DFT results

[DFT-LDA] Mg3ScAlSiO8 in Cm (remark: doubtful: it includes the strain energy of another functional's geometry): excess enthalpy over a mechanical mixture of Cm Mg3Sc2SiO8 and Cm Mg3Al2SiO8 = 23.53 meV atom⁻¹